Crystal, Symmetry, Method, Specific heat capacity at constant volume cV (T = 298 K) [J/(g K)]
Al3CrS6, R3, r²SCAN, 0.661
Cs2MnV2O6Br2, Cmm2, r2SCAN+U, 0.389
Mg6TiO8, Fm-3m, r²SCAN, 0.855
SrFe3O(PO4)3, P2_1/m, r2SCAN+U, 0.604
Ca4Mn2O7, Cmce, r2SCAN+U, 0.680
Na2Ho2B2TeO10, P2_1/c, r²SCAN, 0.433
Ba3Sr2CaO6, C2/m, r²SCAN, 0.379
cristobalite-type PON, I2_12_12_1, r²SCAN, 0.670
scheelite-type KTcO4, -, r²SCAN, 0.566
MgCO3, P321, r²SCAN, 0.885
Sr3Ga3Ge2NbO14, P321, r²SCAN, 0.466
K3PO4, Pnma, r²SCAN, 0.719